DFT results

Calculations on oxygen on a monolayer of Rh on Ir on Rh(111) at +4% strain with PET-MAD (a learned potential) yield a O adsorption energy at 1/4 ML of -3.05 eV, a O adsorption energy from 1/4 to 1/2 ML of -2.55 eV, a O adsorption energy from 1/2 to 1 ML of -1.71 eV and a upright O vibration at 1/4 ML of 462 cm⁻¹. With PET-MAD (a learned potential), we obtain for the Cu Σ9(221) GB with S substituted at the large-volume site in a 2× supercell a segregation energy per defect of -0.41 eV and an excess volume of 0.603 Å. With kinetic Monte Carlo on PET-MAD (a learned potential), we obtain for oxygen on the (0001) face of cobalt after a 30-langmuir dose of O2 at 400 K an oxygen coverage of 0.69 ML. With LDA (Quantum ESPRESSO, on a learned potential's structure), we obtain for the Rh Σ13(510) GB with interstitial B at site 3 and substitutional B at the small-volume site a segregation energy per defect of -1.32 eV. Calculations on the Al_Ge substitutional defect with 2 Ti, 1 Ge and 3 Si nearest neighbors at site 4 in plane 2 of Si0.5Ge0.5/a-Ti0.62(Si,Ge)0.38 interface sample 4 with PET-MAD (a learned potential, unrelaxed) yield a segregation energy from the bulk of -0.606 eV. Calculations on Se for Si in the film (site 2, with 5 Ti and 2 Si as neighbours) at a contact of amorphous Ti0.50Si0.50 on Si, wide sample 4 with r2SCAN meta-GGA yield a volume added by the dopant of 5.43 Å³, an energy left once the dopant is taken out of 0.00024 eV and a volume change left once the dopant is taken out, in size of 0.11 Å³. Calculations on P hopping along Si²⁺-O-Si³⁺ at a Si(001)/SiO2 interface, model B (across 24: Si-O-Si 152°) with HSE06 hybrid DFT yield a formation energy relative to the atom in crystalline Si of 3.09 eV, an energy change in the hop of 0.121 eV and a migration barrier of 0.808 eV. With PET-MAD (a learned potential), we obtain for N hopping along Si⁰-Ge(for Si³⁺)-S(for O) at a rough Si(001)/SiO2 interface (entry 19: Si-Si 2.35 Å, Si-O-Si 140°) a formation energy relative to the atom in crystalline Si of -0.867 eV and a migration barrier of 2.13 eV. Calculations on a Σ17(223) copper grain boundary with one carbon atom in interstice 1 and another replacing the host atom at the spacious site with PET-MAD (a learned potential) yield a segregation energy per defect of -0.103 eV, a boundary energy of 0.587 J/m² and an excess volume of 0.579 Å. Calculations on the Si/amorphous Ti0.50Si0.50 interface (sample 23) with In in place of Si at site 4 of layer 3 (neighboring atoms: 1 Ti and 4 Si) with HSE06 + spin-orbit coupling yield a segregation energy from the bulk of -1.05 eV and a shift of the electron barrier of 0.312 eV. Calculations on F3Si-OCF3 + COF2 (exchange) with r2SCAN-D4 (Psi4) yield a barrier of 1.426 eV and a reaction energy of -0.435 eV. Calculations on chemisorbed O on 1 ML Pt/Ru(0001) after dosing 1000 L of O2 at 450 K with kinetic Monte Carlo on PET-MAD (a learned potential) yield an oxygen coverage of 0.37 ML. With BEEF-vdW (Quantum ESPRESSO), we obtain for a -5%-strained iridium (111) surface with adsorbed O atoms a O adsorption energy at 1/4 ML of -1.35 eV, a O adsorption energy from 1/4 to 1/2 ML of -0.811 eV, a change in work function at 1/4 ML of 0.53 eV and a upright O vibration at 1/4 ML of 514 cm⁻¹. Calculations on the Si/amorphous Ti0.50Si0.50 interface (sample 10) with As in place of Si at site 2 of layer 1 (neighboring atoms: 2 Ti and 2 Si) with r2SCAN meta-GGA yield a volume added by the dopant of -1.82 Å³, an energy left once the dopant is taken out of 0.00082 eV and a volume change left once the dopant is taken out, in size of 0.0051 Å³. With OrbMol (a learned potential, on PBE0 structures), we obtain for CFI insertion into H3C-SiCl3 an insertion barrier of 45.80 kJ/mol, a reaction energy of -256.27 kJ/mol and a singlet-triplet gap of the attacker of 116.46 kJ/mol. Calculations on Si migration along Si⁴⁺–O–Si⁴⁺ in a-SiO2 (model G, crossing 21, ∠Si–O–Si = 130°) with PET-MAD (a learned potential) yield an energy change in the hop of -0.518 eV and a migration barrier of 1.49 eV. Calculations on the Si/amorphous Mo0.33Si0.67 interface (sample 1) with In in place of Si at site 3 of layer 2 (neighboring atoms: 1 Mo and 4 Si) with a tunnelling model on r2SCAN (VASP, relaxed, spin orbit: False) yield a log10 of the contact resistivity in Ω cm² of -9.07. With r2SCAN meta-GGA, we obtain for As for Si in plane 1 (site 1, with 2 Pt and 2 Si as neighbours) at a contact of amorphous Pt0.50Si0.50 on Si, sample 2 a volume added by the dopant of 5.24 Å³, an energy left once the dopant is taken out of 0.0019 eV and a volume change left once the dopant is taken out, in size of 0.24 Å³. Calculations on Pb hopping along Ge(for Si⁰)-Si¹⁺-CH2(for O) at a Si(110)/SiO2 interface, model C (entry 45: Si-Si 2.39 Å, Si-O-Si 141°) at +5.0% strain with r2SCAN (CP2K, on a learned potential's structure, mesh: 2, spin orbit: False) yield a formation energy relative to the atom in crystalline Si of 2.28 eV and an energy change in the hop of -1.16 eV. With r2SCAN (VASP, relaxed), we obtain for the Si/amorphous Ti0.50Si0.50 interface (sample 1) with Ga in place of Si at site 4 of layer 2 (neighboring atoms: 2 Ti and 4 Si) a segregation energy from the bulk of -1.33 eV, a shift of the electron barrier of 0.0477 eV and a volume added by the dopant of 0.111 Å³. Calculations on Ga(NH2) insertion into H3Si-SiH3 with OrbMol (a learned potential, on PBE0 structures) yield an insertion barrier of 150.69 kJ/mol and a reaction energy of -58.90 kJ/mol. Calculations on O2 on monolayer osmium supported on rhenium (0001) at a strain of -4.8% and an oxygen coverage of 3/4 monolayer with PET-MAD (a learned potential) yield a O2 dissociation barrier of 0.00 eV and a O2 dissociative adsorption energy of -3.85 eV. Calculations on a Σ = 5 (310) boundary in iridium containing carbon in interstitial void 1 with r2SCAN (our DFT code, relaxing) yield a segregation energy per defect of -1.56 eV, a boundary energy of 0.641 J/m² and an excess volume of 0.578 Å. With PET-MAD (a learned potential), we obtain for the Σ5(310) boundary of copper with its compressed atomic site left vacant in a cell enlarged by a factor of 4 a segregation energy per defect of -0.384 eV, a boundary energy of 1.11 J/m² and an excess volume of 0.348 Å. Calculations on a Σ5(310) grain boundary in Rh with O in hole 1 and O in hole 2 with PET-MAD (a learned potential) yield a segregation energy per defect of -1.52 eV and an excess volume of 1.09 Å. With PET-MAD (a learned potential), we obtain for a Σ13(510) grain boundary in Mo with O in hole 1 and C in hole 2 and C in hole 3 a segregation energy per defect of -1.20 eV, a boundary energy of -0.587 J/m² and an excess volume of 0.792 Å. With r2SCAN (VASP, free layers: 2, layers: 4), we obtain for O on Pb(111) a O adsorption energy at 1/4 ML of -1.38 eV, a O adsorption energy from 1/4 to 1/2 ML of -1.40 eV, a O adsorption energy from 1/2 to 1 ML of -1.61 eV and a upright O vibration at 1/4 ML of 289 cm⁻¹. Calculations on a (10-13) Ru GB with S solute in interstitial void 1 with LDA (SIESTA, unrelaxed, minimal basis) yield a specific resistance of 0.3277 fΩ m². Calculations on oxygen on the (0001) face of zirconium after a 30-langmuir dose of O2 at 300 K with kinetic Monte Carlo on PET-MAD (a learned potential) yield an oxygen coverage of 0.91 ML. Calculations on a Σ27(552) grain boundary in Mo, second form, with S for its roomy atom and its tight atom taken out with PET-MAD (a learned potential) yield a segregation energy per defect of -1.86 eV and an excess volume of 0.621 Å. Calculations on the Ir Σ11(113) GB (3× supercell) with S substituted at its most open site with r2SCAN meta-GGA yield a segregation energy per defect of -0.706 eV and an excess volume of 0.569 Å. Calculations on oxygen on a monolayer of Re on Os on Pt(111) with RPA (VASP) yield a O adsorption energy at 1/4 ML of -3.53 eV.